{"compound": "CTaZr", "space_group": "#156", "system": "on the lattice of HfZrC", "method": "HSE06 hybrid DFT", "density of states within about 0.2 eV of the Fermi level [states/eV per atom]": 0.868, "mean Fermi velocity [10⁵ m/s]": 2.842}
{"compound": "AgAuMg6", "space_group": "#139", "method": "GGA-PBEsol", "density of states within about 0.2 eV of the Fermi level [states/eV per atom]": 0.317, "shear modulus (Hill average) [GPa]": 21.88, "Young's modulus (Hill average) [GPa]": 57.28, "elastic constant C11 [GPa]": 110.3, "elastic constant C12 [GPa]": 12.48, "elastic constant C13 [GPa]": 45.27}
{"compound": "Cu5Si", "space_group": "Cmmm", "method": "r2SCAN+D3(BJ)-ATM", "density of states within about 0.2 eV of the Fermi level [states/eV per atom]": 0.296}
{"compound": "Zr2NiZn", "space_group": "P4/mmm", "method": "HSE06 hybrid DFT", "density of states within about 0.2 eV of the Fermi level [states/eV per atom]": 0.877, "mean Fermi velocity [10⁵ m/s]": 3.169}
{"compound": "ClN2Sr2", "space_group": "#15", "method": "r2SCAN-L", "density of states within about 0.2 eV of the Fermi level [states/eV per atom]": 0.437}
{"compound": "Sc2NiZn", "space_group": "Amm2", "system": "on the lattice of Y2NiZn", "method": "r2SCAN+rVV10", "density of states within about 0.2 eV of the Fermi level [states/eV per atom]": 0.991, "mean Fermi velocity [10⁵ m/s]": 2.685}
{"compound": "Fe2NiPd", "space_group": "#65", "system": "on the lattice of Fe2PtPd", "method": "r2SCAN meta-GGA", "density of states within about 0.2 eV of the Fermi level [states/eV per atom]": 0.722, "mean Fermi velocity [10⁵ m/s]": 4.105, "spin polarisation near the Fermi level [%]": -65.49, "largest spin moment on one atom [μB]": 3.265}
{"compound": "Ag4Al", "space_group": "#12", "method": "TM", "density of states within about 0.2 eV of the Fermi level [states/eV per atom]": 0.288}
{"compound": "IrB", "space_group": "Immm", "method": "r2SCAN meta-GGA", "density of states within about 0.2 eV of the Fermi level [states/eV per atom]": 0.342, "mean Fermi velocity [10⁵ m/s]": 5.489, "Drude plasma energy (mean over directions) [eV]": 5.561, "resistivity times mean free path, ρλ (mean over directions) [10⁻¹⁶ Ω m²]": 10.76}
{"compound": "NbP2ScV2", "space_group": "#107", "method": "r2SCAN meta-GGA", "density of states within about 0.2 eV of the Fermi level [states/eV per atom]": 0.557}
{"compound": "Cu3Au-type PbPt3", "method": "OFR2", "density of states within about 0.2 eV of the Fermi level [states/eV per atom]": 0.290, "mean Fermi velocity [10⁵ m/s]": 2.971}
{"compound": "AsBGaSb", "space_group": "#25", "method": "DFT-LDA", "density of states within about 0.2 eV of the Fermi level [states/eV per atom]": 0.057, "shear modulus (Hill average) [GPa]": 52.38, "Young's modulus (Hill average) [GPa]": 130.9, "Poisson's ratio (Hill average)": 0.250, "Vickers hardness (empirical estimate) [GPa]": 7.909, "longitudinal speed of sound in a polycrystal [km/s]": 5.196}
{"compound": "AlNi2Rh", "space_group": "#123", "method": "GGA-PBEsol", "density of states within about 0.2 eV of the Fermi level [states/eV per atom]": 1.077, "mean Fermi velocity [10⁵ m/s]": 2.877, "spin polarisation near the Fermi level [%]": -2.77, "shear modulus (Hill average) [GPa]": 86.26, "Young's modulus (Hill average) [GPa]": 228.0, "elastic constant C11 [GPa]": 267.4}
{"compound": "Au4LaPd", "space_group": "#216", "method": "DFT-LDA", "density of states within about 0.2 eV of the Fermi level [states/eV per atom]": 0.511}
{"compound": "InScSeTe2", "space_group": "#166", "method": "rVV10", "density of states within about 0.2 eV of the Fermi level [states/eV per atom]": 0.198}
{"compound": "Ti2CdC", "space_group": "P63/mmc", "method": "GGA-PBEsol", "density of states within about 0.2 eV of the Fermi level [states/eV per atom]": 0.635}
{"compound": "BCaPd3", "space_group": "#99", "system": "+1.5% shear strain between [001] and [110]", "method": "GGA-PBEsol", "density of states within about 0.2 eV of the Fermi level [states/eV per atom]": 0.378, "energy relative to the unstrained cell [meV/atom]": 0.067, "shear stress [GPa]": 0.087}
{"compound": "NiRh2Ta", "space_group": "#123", "method": "r2SCAN+SOC", "density of states within about 0.2 eV of the Fermi level [states/eV per atom]": 0.832}
{"compound": "L12 NbRu3", "system": "+2% uniaxial strain along [001], other dimensions held", "method": "SCAN", "density of states within about 0.2 eV of the Fermi level [states/eV per atom]": 1.041, "mean Fermi velocity [10⁵ m/s]": 5.034, "energy relative to the unstrained cell [meV/atom]": 6.817, "uniaxial stress, positive in tension [GPa]": 8.154}
{"compound": "Mo2ReW", "space_group": "#123", "method": "PBEsol+SOC", "remark": "doubtful", "density of states within about 0.2 eV of the Fermi level [states/eV per atom]": 0.894, "mean Fermi velocity [10⁵ m/s]": 4.034}
{"compound": "ZrTaTiSi6", "space_group": "P2", "method": "HISS+SOC", "density of states within about 0.2 eV of the Fermi level [states/eV per atom]": 0.219}
{"compound": "CrFe2Rh", "space_group": "I4/mmm", "method": "DFT-LDA", "remark": "doubtful", "density of states within about 0.2 eV of the Fermi level [states/eV per atom]": 1.353, "mean Fermi velocity [10⁵ m/s]": 2.584, "spin polarisation near the Fermi level [%]": -8.24, "largest spin moment on one atom [μB]": 1.276}
{"compound": "MgPt5", "space_group": "#65", "system": "-0.75% uniaxial strain along [100]", "method": "mBEEF", "density of states within about 0.2 eV of the Fermi level [states/eV per atom]": 0.756}
{"compound": "CeGa6Ir2La", "space_group": "#38", "system": "+2% biaxial strain in the (001) plane", "method": "HSE06 hybrid DFT", "density of states within about 0.2 eV of the Fermi level [states/eV per atom]": 0.550, "energy relative to the unstrained cell [meV/atom]": 4.346, "mean in-plane stress, positive in tension [GPa]": 1.819}
{"compound": "AsCu3Se2Te2", "space_group": "#5", "system": "+3% uniaxial strain along [001], other dimensions held", "method": "r2SCAN+SOC", "density of states within about 0.2 eV of the Fermi level [states/eV per atom]": 0.317}
{"compound": "TaW5Rh2", "space_group": "P-4m2", "method": "HSE06 hybrid DFT", "density of states within about 0.2 eV of the Fermi level [states/eV per atom]": 0.769}
{"compound": "AlNiRuTi", "space_group": "#216", "method": "r2SCAN+SOC", "density of states within about 0.2 eV of the Fermi level [states/eV per atom]": 0.713}
{"compound": "PdSeTe", "space_group": "#31", "method": "optB86b-vdW", "density of states within about 0.2 eV of the Fermi level [states/eV per atom]": 0.533, "energy relative to the P3m1 structure [meV/atom]": 58.22}
{"compound": "Zn2BiS", "space_group": "R-3m", "method": "DFT-LDA", "density of states within about 0.2 eV of the Fermi level [states/eV per atom]": 0.271, "mean Fermi velocity [10⁵ m/s]": 8.729}
{"compound": "ZrV2Ru3", "space_group": "P4/mmm", "method": "r2SCAN meta-GGA", "density of states within about 0.2 eV of the Fermi level [states/eV per atom]": 0.795, "Drude plasma energy (mean over directions) [eV]": 3.914, "Drude plasma energy (in the basal plane) [eV]": 4.257, "Drude plasma energy (along c) [eV]": 3.118, "resistivity times mean free path, ρλ (mean over directions) [10⁻¹⁶ Ω m²]": 12.70, "resistivity times mean free path, ρλ (in the basal plane) [10⁻¹⁶ Ω m²]": 11.38}
{"compound": "Cu5TeY", "space_group": "#123", "system": "on the lattice of YPd5Te", "method": "WC", "density of states within about 0.2 eV of the Fermi level [states/eV per atom]": 0.428}
{"compound": "Ge2PbSnTe6", "space_group": "#149", "system": "+0.5% biaxial strain in the (0001) plane", "method": "r2SCAN+rVV10", "density of states within about 0.2 eV of the Fermi level [states/eV per atom]": 0.278, "energy relative to the unstrained cell [meV/atom]": 0.354, "mean in-plane stress, positive in tension [GPa]": 0.361}